formula, space group, case, method, remark, result
a-SiO2 with 4.1 surface OH sites per nm², -, "gain peak (mostly the O-H stretch of hydrogen-bonded OH bonded to Si) in the infrared difference spectrum (after less before, reacting groups only, field normal to the surface, 20 cm-1 line width) of the step O-H* + SiMe3Cl → O-SiMe3* + HCl, computational cell 1.5 nm² in area", r2SCAN+rVV10, "such values missed their lab check in r2SCAN+rVV10; one small patch, and a learned potential made the glass; the product may have lower forms", harmonic wavenumber 3586 cm-1
Si (silicon), -, "platinum–carbon defect pair (Pt_Si–C_i), charge +1, Cs symmetry, local vibrational mode: the 2nd highest of 2", HSE06 at r2SCAN's lattice, -, "harmonic wavenumber (64-site cell, one k-point) 696 cm-1"
β-Si3N4(0001) with 6.0 NH2 and 6.0 NH per nm², -, "band of the bend of NH bonded to two Si (the higher in wavenumber of 2 such; 2 modes per cell) at the reacting site before the step N-H* + MoCl5 → N-MoCl4* + HCl, 1.5 nm² cell", GGA-PBEsol, such values missed their lab check in r2SCAN+rVV10, harmonic wavenumber (intensity-weighted mean) 1190 cm-1
4H-silicon carbide, -, "germanium–hydrogen defect pair (Ge_Si–H_i), 4H polytype, charge +1, Cs symmetry, local vibrational mode: the highest of 2, mainly a stretch of C-H", r²SCAN, -, harmonic wavenumber 2742 cm-1; harmonic wavenumber (D in place of the defect's H) 2017 cm-1; harmonic wavenumber (¹³C in place of ¹²C at a C 1.11 Å from the defect's H) 2734 cm-1
hydroxylated monoclinic HfO2(-111) slab carrying 2.3 bridging and 2.3 terminal OH groups per square nanometer, -, "loss peak (mostly the O-H stretch of hydrogen-bonded OH bonded to two Hf) in the infrared difference spectrum (after less before, reacting groups only, field normal to the surface, 20 cm-1 line width) of the step O-H* + SiMe3Cl → O-SiMe3* + HCl, computational cell 1.3 nm² in area", r2SCAN+rVV10, such values missed their lab check in r2SCAN+rVV10; the product may have lower forms, harmonic wavenumber 3113 cm-1
alpha-alumina, R-3c, "carbon-on-aluminum substitution (CAl), charge +1, C3 symmetry, local vibrational mode: the highest of 2, 2-fold degenerate", r²SCAN, "its lab check passed, but had no case like this", harmonic wavenumber 1398 cm-1; harmonic wavenumber (from the fewer displacements used to compare functionals) 1400 cm-1; harmonic wavenumber (¹³C in place of ¹²C at the defect's C) 1357 cm-1
gaseous WO3, -, name: tungsten trioxide, ωB97X-D3(BJ), -, harmonic wavenumber (mode 1 of 6 in ascending order) 266 cm-1; harmonic wavenumber (mode 2 of 6 in ascending order) 345 cm-1; harmonic wavenumber (mode 3 of 6 in ascending order) 347 cm-1; harmonic wavenumber (mode 4 of 6 in ascending order) 985 cm-1; harmonic wavenumber (mode 5 of 6 in ascending order) 985 cm-1; harmonic wavenumber (mode 6 of 6 in ascending order) 1070 cm-1
adsorbate-free Ru(0001), -, "band of the B-Cl stretch of Cl bonded to B and Ru (mixed with the Ru-B stretch of B bonded to two Cl and three Ru; one mode per cell) at the reacting site after the step BCl3 → BCl2* + Cl*, computational cell 1.0 nm² in area", r2SCAN+rVV10, such values missed their lab check in r2SCAN+rVV10; the product may have lower forms, harmonic wavenumber 590 cm-1